Simulation summary

[harmonic transition-state theory on RPBE//rev-vdW-DF2] reaction Ru(CH2CHCH2)2(cod)* + O* → Ru(CH2CHCH2)2* + cyclo[CH(O)CH2CH2CHCHCH2CH2CH]* on Ru(0001), cod: 1,5-cyclooctadiene (remark: only an estimate, as no saddle converged): log10 of the forward rate constant in s⁻¹ (200 °C, per site at unit coverages) = -0.8, log10 of the forward rate constant in s⁻¹ (300 °C, per site at unit coverages) = 2.1, log10 of the forward rate constant in s⁻¹ (400 °C, per site at unit coverages) = 4.1, log10 of the backward rate constant in s⁻¹ (300 °C, per site at unit coverages) = -1.1
[PBEsol on HSE06 geometries] AlN (aluminum nitride), P on the Al site (P_Al), charge +1, spin 1/2, about Cs symmetry, nucleus: Al with 4 N at 1.88 to 1.90 Å, 5.18 Å from the atom with the most spin, mean of 2 alike (remark: this charge is never the stable one): quadrupole coupling eQVzz/h of ²⁷Al = 1.76 MHz, net spin on the atom (in its Voronoi cell) = 0.004 electrons
[r2SCAN+rVV10] a-Al₂O₃ (7.2 F/nm²), surface Al atom (bonded to 2 F and O, and to C of the adsorbate; level with the adsorbate-free surface's top heavy atom) beside reacted InMe3 (split into C2H6In (on F) and CH3 (on Al)), adsorbed at a surface density of 0.90 × 10¹⁴ per cm² (remark: one small patch, and a learned potential made the glass; the surface is metastable, as it has a lower form; other products may be lower): shortest bond length Al-F = 1.73 Å, longest bond length Al-F = 1.79 Å, bond length Al-O = 1.75 Å, bond length Al-C (to the adsorbate) = 1.94 Å
[LAK on r2SCAN geometries] non-crystalline In–Ga–Zn oxide with [In]:[Ga]:[Zn] = 1:1:2, Zn atom (bonded to 5 O; 3.27 Å from the defect) at an O vacancy holding one H (charge -1; as H on metal; the missing O was bonded to 2 Ga and 1 Zn; nearest metals In at 1.8 Å, Zn at 2.1 Å, Ga at 2.7 Å, In at 3.0 Å and Ga at 3.1 Å) (remark: such values missed their lab check; a learned potential made the glass; it may ionize in a larger cell; metals trap two of the electrons, and in HSE06 such forms are almost never as stable as charge +1): quadrupole coupling C_Q of ⁶⁷Zn = -23.0 MHz
[rev-vdW-DF2//r2SCAN+rVV10] amorphous Ta₂O₅ film surface with an areal OH density of 4.7/nm², reaction [C4H9S]* + Ru(tmm)(CO)3 → [C4H9S]Ru(tmm)(CO)2* + CO (Ru(tmm)(CO)3 = tricarbonyl(trimethylenemethane)ruthenium) at a full inhibitor layer of butanethiol (bound by BuSH + OH* → C4H9S* + H2O; 3.1 per nm²), less one molecule per cell,, in-plane cell area 1.27 nm² (remark: not checked against measurements; one patch of a glass that a learned potential made; the slab has a lower form): reaction energy (from the separated reactants to the adsorbed products) = 0.74 eV, reaction energy (from the separated reactants to the separated products) = 0.86 eV
[RPBE] isolated Mo adatom on Pt(100) (remark: the same calculation in r2SCAN+rVV10 missed its lab check on metal adatoms; the adatom is metastable, as it's lower once it enters or rearranges the surface): adsorption energy from the free atom (negative if bound) = -5.386 eV
[r2SCAN-D4//ωB97X-D3(BJ)] gas-phase reaction WF6 + SiF(OH)(OSiH3)2 → W(OSiF(OSiH3)2)F5 + HF, second reactant: a molecular model of a silanol beside a fluoride; surface modeled: silica (remark: not checked against measurements): activation enthalpy at 298 K (from separated reactants, singlet path) = 46.2 kJ/mol
[rev-vdW-DF2] a parallel bilayer of BN midway between Ab Bc and Ab Ca stacking, under a vertical pressure of 0.5 GPa, sites lettered from the bottom, anions in capitals (remark: not checked against measurements; sensitive to the choice of valence shells): energy (enthalpy) relative to Ab Bc stacking = 4.83 meV per unit cell, interlayer spacing between the facing atomic planes = 3.274 Å
[r2SCAN+rVV10] isolated P adatom on Ir(111): distance to the nearest Ir atom (at the easiest hop's saddle) = 2.23 Å, height above the clean surface's outermost atom (at the easiest hop's saddle) = 1.77 Å, Bader charge (at the easiest hop's saddle) = 0.24 e, magnitude of its Hirshfeld spin moment (at the easiest hop's saddle) = 0.00 μB
[a mean-field microkinetic model on RPBE//rev-vdW-DF2 (worse than guessing on published processes)] RuH₂(PF₃)₄/AlH₃(N(CH₃)₃) thermal ALD process for RuAl on Al-terminated RuAl(100), doses: 10 Pa for 2 s then 100 Pa for 10 s, with 5 s purges (remark: this model missed its lab check; growth from the precursor alone may be false; some by-products' volatility is assumed; the cycles deposit an excess of the co-reactant's metal; the co-reactant alone keeps depositing its own metal): net Al growth per cycle (200 °C) = 6.7 atoms/nm², net Ru growth per cycle (200 °C) = 0.00 atoms/nm², net Al growth per cycle (300 °C) = 1400 atoms/nm², net Ru growth per cycle (300 °C) = 0.00 atoms/nm², net Al growth per cycle (400 °C) = 51000 atoms/nm², net Ru growth per cycle (400 °C) = 0.00 atoms/nm²
[PBEsol ΔSCF on r2SCAN geometries] cubic C (carbon) in Fd3̄m, No. 227, C interstitial paired with Si at a substitutional site (Cᵢ–Si_C), charge -2, atom: C with 3 C at 1.33 to 1.39 Å, part of the defect (remark: such values missed their lab check): core-level C 1s binding-energy shift (relative to the perfect crystal) = -6.99 eV
[RPBE//rev-vdW-DF2] scission of HCHO* into CH₂* and O* on γ-TiAl(110) terminated by Al (remark: not checked against measurements): reaction energy (each species adsorbed separately) = -1.60 eV
[rev-vdW-DF2] H-terminated Si(100)-(2×1) (one H per dimer atom), band of the symmetric Mo-O stretch of O bonded to Mo (one mode per cell) at the reacting site after the step Si-H* + MoO2Cl2 → Si-MoO2Cl* + HCl, 1.2 nm² per periodic cell (remark: the product may have lower forms): harmonic wavenumber = 975 cm-1
[B2GP-PLYP-D3(BJ)//ωB97X-D3(BJ)] the gas-phase dissociation CH2FCF2 → CF2 + CH2F, parent molecule: 1,1,2-trifluoroethyl radical (remark: not checked against measurements): bond dissociation energy at 0 K = 2.44 eV
[HSE06] a-In-Ga-Zn-O (In:Ga:Zn = 3:2:1) containing an O_i defect, at a site where it rests at charge 0 as a peroxide ion, with O bonded to In at 2.15 Å, Zn at 2.17 Å, In at 2.55 Å, and O bonded to Ga at 1.88 Å, Zn at 2.19 Å, Fermi level at the conduction band minimum, against ½O2 (remark: a learned potential made the glass; not checked against measurements, and a related check on crystals missed; a single hole may be bound too weakly; one site in one model): formation energy (charge -1) = 0.37 eV
[r2SCAN+rVV10] an adatom of Pt on free-standing monolayer 2H-MoTe2: most stable charge with Fermi level in mid gap = 0.00 e
[rev-vdW-DF2//r2SCAN+rVV10] initially bare InP(110), after adsorbing 10.9 H per nm², removal of one surface atom as InH3(g), 1.47 nm² cell (remark: not checked against measurements; a rebuilt layer, which a real surface needn't reach; an upper bound): removal energy (at the easiest site found, with any ligands taken from the surface) = 2.87 eV
[RPBE on r2SCAN geometries] Ru on Ni's site in amorphous Ni55W45, mean over sites (remark: the same calculation in r2SCAN missed its lab check; a learned potential made the glass; only 2 sites gave a value; sites were chosen for an easy hop of the host's atom): activation energy of the vacancy hop relative to Ni's own (barrier difference less binding) = 0.01 eV
[HSE06] amorphous indium gallium oxide (In:Ga = 2:1 in atomic ratio) with interstitial hydrogen, 180-atom supercell, sample 2, EF at the CBM, referenced to ½H₂ (remark: a learned potential made the glass; the activation energy is too high, to judge by measurements): lowest formation energy plus long-range migration barrier (charge +1) = 0.11 eV
[optB86b-vdW on r2SCAN geometries] tetragonal W₂N (ditungsten nitride) in I4₁/amd, No. 141, Ta interstitial (Taᵢ) (remark: not checked against measurements; the host's order may not be its lowest; it pushes an atom of W off its site): solution energy (against bulk Ta) = 7.37 eV
[PBEsol on rescaled r2SCAN geometries] cubic Mo (molybdenum) in Im3̄m, No. 229, freestanding NW (wire axis ∥ [100], D = 1.01 nm), 16 atoms per period: density of states at the Fermi level = 0.992 states/(eV atom)
[r2SCAN+rVV10 on r2SCAN geometries] Al atom dissolved interstitially in amorphous Nb₂O₅, charge q = +3, average of all cells (remark: not checked against measurements; a learned potential made the glass): barrier to migrate 10 Å from its lowest site = 1.99 eV
[transition-state theory on optB88-vdW//r2SCAN+rVV10 (no better than guessing on published processes)] bare Si0.5Ge0.5(100), with buckled dimers (p(2×2)) versus amorphous SiO2 with 4.1 OH per nm², initial uptake of GeH4 with no inhibitor, 10 Pa precursor partial pressure (remark: r2SCAN+rVV10 missed its lab check on sticking probabilities; first steps on ideal surfaces, not a film's selectivity; one patch of a glass that a learned potential made; the limits are for a further step that takes 1 s or no time; the reference surface relaxed to a lower form; the slab has a lower form; this approach missed its lab check on selectivity; uptake on bare SiGe may be too low): lower limit of log10 of the uptake rate on bare SiGe over that on SiO2 (400 °C) = 8.5, lower limit of log10 of the uptake rate on bare SiGe over that on SiO2 (500 °C) = 5.8, lower limit of log10 of the uptake rate on bare SiGe over that on SiO2 (600 °C) = 3.8, upper limit of log10 of the uptake rate on bare SiGe over that on SiO2 (400 °C) = 9.8, upper limit of log10 of the uptake rate on bare SiGe over that on SiO2 (500 °C) = 8.6, upper limit of log10 of the uptake rate on bare SiGe over that on SiO2 (600 °C) = 7.7
[HSE06] V_O defect in the interface region of a-Al₂O₃ on a-InGaZnO₄, 3-coordinated site (all Al) in amorphous Al₂O₃, 4.2 Å away from interface 2 (remark: one site in one model; this method missed its lab check): isotropic Al-27 hyperfine coupling of the atom with the most spin (charge state +1) = 893.6 MHz